CCSD(T)//ωB97X-D3(BJ) run on gas-phase dissociative electron attachment e⁻ + nBuNH2 → NH2CH2CH2 + C2H5⁻, parent molecule: butylamine (remark: not checked against measurements) finished: 0 K thermochemical limit for the reaction = 3.97 eV
ωB97M-V//ωB97X-D3(BJ) run on the gas-phase dissociative ionization e⁻ + HfCl2I → HfCl2 + I⁺ + 2 e⁻ (remark: not checked against measurements; includes a large, rough spin-orbit shift) finished: 0 K thermochemical limit for the reaction = 13.75 eV
r²SCAN-D4//ωB97X-D3(BJ) run on electron-induced ionization and fragmentation of an isolated Pt(O2CH) molecule into atomic platinum and a rearranged O2CH⁺ ion (2 outgoing electrons) (remark: not checked against measurements; a ground state's spin is unsure) finished: 0 K thermochemical limit for the reaction = 10.81 eV
ωB97M-V//ωB97X-D3(BJ) run on the gas-phase dissociative ionization e⁻ + ZrH2Cl → ZrH2⁺ + Cl + 2 e⁻ (remark: not checked against measurements; a structure keeps a stray imaginary mode) finished: 0 K thermochemical limit for the reaction = 12.22 eV